Computed values

WMo3S4Se4 (Pm), -1% biaxial strain in the (001) plane by PBE+D3(BJ) -> computed direct band gap 1.101 eV
Ga₄Se₃Te₃ (C2), cell parameters taken from Sb₄Se₃Te₃ by PBE -> computed direct band gap 0.462 eV
TiVO₄ (Cmmm), (100) biaxial strain, ε = +1.5% by PET-OMat-S (machine-learned potential) -> E_strain 7.820 meV atom⁻¹, mean in-plane normal stress in the tension-positive convention 7.695 GPa
AlW2Mo3 (Pm), -1% biaxial strain in the (100) plane by EAM (force field) -> average volume per atom 16 Å3/atom